Computed values

PET-OMat-S (machine-learned potential) gives V_{Fe}^{×} in ordered FeGa0.5Al0.5 (No. 225) (32-atom cell, μ_i = μ_i(pure element)) a formation energy of 0.36 eV.
DFT-PBEsol gives chromium gallium carbide (Cr2GaC) (No. 166) a volume of 11.0 Å³ per atom.